| compound | space group | system | method | remark | result |
|---|---|---|---|---|---|
| wurtzite AlN | P63mc | W on Al's site, charge -1, spin 2, about Cs symmetry, nucleus: Al with 4 N at 1.85 to 1.90 Å, 3.17 Å from the atom with the most spin, mean of 2 alike | HSE06 | sensitive to the k-mesh; the isotropic part lacks core polarization | principal ²⁷Al hyperfine value (smallest in size) 7.15 MHz; principal ²⁷Al hyperfine value (middle in size) 7.50 MHz; principal ²⁷Al hyperfine value (largest in size) 9.06 MHz |
| amorphous oxide with a metal composition of In:Ga:Zn = 2:1:2 | - | Ga atom (bonded to 4 O; 2.69 Å from the defect) at interstitial H (charge +1; as a hydroxyl; nearest metals In at 2.6 Å, Zn at 2.7 Å, In at 2.7 Å, Ga at 2.7 Å and In at 3.0 Å) | r²SCAN | not checked against measurements; a learned potential made the glass; without the cell's charged background, about 0.2 eV higher per unit of positive charge; with the core hole its sign may differ | initial-state Ga 1s binding-energy shift (relative to its element's mean in the defect-free film) 0.12 eV; initial-state Ga 1s binding-energy shift (relative to the same atom without the defect) 0.02 eV |
| 3-atom Fe cluster on the bare (001) surface of tetragonal, β-Mo2N-type W2N | - | energetically lowest form found, including reactive binding to the surface | RPBE | the same calculation in r2SCAN+rVV10 missed its lab check; it reacts with the surface, and a lower structure may well be missing; its magnetic state differs between methods; the surface is metastable, as it has a lower form | binding energy per atom against isolated adatoms (positive if bound) 0.06 eV; energy per atom relative to the bulk metal -0.11 eV; binding energy per atom against free atoms (positive if bound) 4.38 eV |
| amorphous Ga-Zn-O with Ga:Zn = 1:1 | - | O atom (bonded to 1 Ga and 2 Zn; 3.05 Å from the defect) at interstitial H (charge -1; as H on metal; nearest metals Zn at 1.6 Å, Zn at 1.8 Å, Ga at 3.1 Å, Ga at 3.1 Å and Zn at 3.3 Å) | LAK on r2SCAN geometries | such values missed their lab check; a learned potential made the glass; usually not the lowest form at this charge | quadrupole coupling C_Q of ¹⁷O 5.00 MHz |
| α-cristobalite SiO2(101) with a single-silanol density of 4.9 nm⁻² | - | band of the Hf-Cl stretch of Cl bonded to Hf (one mode per cell) at the reacting site after the step O-HfCl3* + NH3 → O-HfCl2(NH2)* + HCl (earlier: HfCl4 binds at O-H and loses Cl as HCl), cell area 1.6 nm² | GGA-PBEsol | not checked against measurements; another conformer than in r2SCAN+rVV10; the product may have lower forms; less sure, as it couples to atoms that were held | infrared intensity (per cell, field normal to the surface) 12 km/mol |
| rhombohedral BaTiO3 | R3m | Sc on Ba's site | r²SCAN | - | distance from the Sc atom to its nearest neighbour, O (charge +1) 2.09 Å; displacement of the Sc atom from the lattice site (charge +1) 0.86 Å |
| Mo(CO)4* dissociating to Mo(CO)3* + CO* on Mo/Si-terminated tetragonal MoSi2 (110) | - | - | rev-vdW-DF2 | - | Mo-O distance in the transition state (breaking bond) 3.09 Å; magnitude of the transition state's imaginary frequency (rigid slab) 69 cm-1; net Bader charge on the adsorbate in the transition state -1.22 e; zero-point correction to the forward barrier -0.02 eV |
| single Nb adatom at a close-packed step of fcc Co(100) | - | - | transition-state theory on r2SCAN+rVV10 with RPBE's prefactor | this method missed its lab check on barriers; the adatom is metastable, as it's lower once it enters or rearranges the surface | rate per path of hopping on the terrace (25 °C) 120000 s⁻¹; rate per path of hopping on the terrace (100 °C) 3.4e+06 s⁻¹; rate per path of hopping on the terrace (250 °C) 1.5e+08 s⁻¹; rate per path of hopping on the terrace (400 °C) 1.2e+09 s⁻¹ |
| perovskite SrHfO3 with 1 Zn for Sr in 8 formula units | - | stress-free, space group Pm, pseudocubic axes a ≤ b ≤ c, single domain at 0 K and fixed strain | LDA | not checked against measurements | permittivity between fields of ±1 MV/cm (along b) 25.3; polarization induced by 1 MV/cm (along b) 2.15 μC/cm²; energy density stored at 1 MV/cm (along b) 1.07 J/cm³ |
| Al0.75Sc0.25N in the zinc blende structure with hafnium occupying 2.08% of the cation sites and carbon 2.08% of the anion sites | - | fully relaxed, single Al35Sc12HfCN47 SQS | LDA | not checked against measurements | energy relative to the wurtzite phase 103.2 meV per formula unit |
| H-covered 3C-SiC(001)-2×1 | - | reaction SiHCl(g) + H* → SiH2Cl* (insertion in a surface bond) at a surface Si atom, 1.52 nm² cell | RPBE//r2SCAN+rVV10 | not checked against measurements | activation barrier (from the adsorbed state) 0.17 eV; transition-state energy (relative to the separated reactants) 0.01 eV; reverse barrier 1.51 eV |
| bare RuAl(110) | - | ordered monolayer of the phosphonic acid C11H23O3P (R-PO(OH)2 → RPO3H* + ½ H2, R = undec-10-enyl) | optB88-vdW on rev-vdW-DF2 geometries | not checked against measurements; r2SCAN+rVV10's magnetism here may be an artefact; a small difference, which magnifies errors | reaction energy per added molecule (on going from 3.19 to 3.99 per nm², negative if favourable) -3.0 eV |
| aqueous cleavage of the Si-C bond of SiH-CH2 at a corner of the cage Si4(CH2)6, whose other corners bear H (a cluster model of SiC) by HF | - | with 3 extra water molecules treated explicitly, 1 mol L⁻¹ etchant, direct pathway involving no adduct | ωB97M-V/SMD//B3LYP-D4 | this method missed its lab check | Gibbs energy of the reactant complex relative to the separated reactants (25 °C) 26.9 kJ/mol; Gibbs energy of the first transition state relative to the separated reactants (2 H transfers, 25 °C) 183.1 kJ/mol; Gibbs energy of the intermediate relative to the separated reactants (with the bond whole, 25 °C) 180.1 kJ/mol; Gibbs energy of the second transition state relative to the separated reactants (Si-F forms and Si-C breaks, 25 °C) 183.6 kJ/mol; Gibbs energy of the product complex relative to the separated reactants (25 °C) -66.5 kJ/mol |
| near-interface O vacancy with 2 N substituting for 2 adjacent O in model 2 of a-SiO2 on a-InGaZnO4 | - | 0.5 Å into the a-InGaZnO4 from interface 2 | TASK | one site in one model; a metastable level in HSE06; the glass itself may hold the carrier; involves a charge at which two N have bonded as N2 or its anion; the defect moves or rebonds away from this site; a nearby site is lower; a lower state of another sort isn't counted; includes a wider rearrangement of the stack; an unsure charge correction; the same calculation in HSE06 missed its lab check | transition level above valence band of amorphous InGaZnO4 (+5/+4) 0.42 eV |
| In substituting for one Ti atom at a depth of 5.1 Å in Si/Ti-terminated TiSi(210) | - | axes b < c < a | RPBE on rescaled rev-vdW-DF2 geometries | the same calculation in rev-vdW-DF2 missed its lab check on pure metals | substitution energy (In taken from gaseous InH3 minus 3/2 H2, Ti returned to solid Ti) 2.31 eV |
| Ru | P63/mmc | Sc on Ru's site | RPBE on r2SCAN geometries | not checked against measurements | solution energy (against bulk Sc) -0.25 eV |